{"compound": "Ca₈IrPd₂", "space_group": "C2/m", "method": "r²SCAN", "plasma frequency [eV]": 2.62, "Fermi-surface rms average of v_F [×10⁵ m/s]": 3.72, "figure of merit ρ_0λ [×10⁻¹⁶ Ω m²]": 28.6, "minimum plasma frequency [eV]": 2.41, "maximum Drude plasma frequency [eV]": 2.78, "ρλ along the most favorable axis [×10⁻¹⁶ Ω m²]": 25.8}
{"compound": "K4Na2BiSb", "space_group": "P-6m2", "method": "r2SCAN+rVV10 shifted to the HSE06 gap", "long-wavelength index of refraction": 2.68, "high-frequency dielectric constant": 7.19, "refractive index at a wavelength of 589 nm": 3.44, "double refraction at long wavelengths": 0.113, "birefringence Δn at 589 nm": 0.263, "photon energy hν at the 1 per micron onset of direct absorption [eV]": 0.87}
{"compound": "Cs₂CdZrS₄", "space_group": "Fddd", "method": "r2SCAN+rVV10", "EFG V_zz (Zr) [×10²¹ V/m²]": 1.82, "EFG asymmetry (Zr)": 0.54, "Zr quadrupolar coupling magnitude [MHz]": 7.74, "Zr NQR frequency ν_NQR (highest line) [MHz]": 2.21, "EFG V_zz (S) [×10²¹ V/m²]": 7.04, "EFG asymmetry (S)": 0.19}
{"compound": "Mn2SnCl6", "space_group": "P-31m", "method": "r2SCAN+U+rVV10", "average partial charge on manganese by Bader partitioning [e]": 1.46, "average partial charge on tin by Bader partitioning [e]": 1.39, "average partial charge on chlorine by Bader partitioning [e]": -0.72}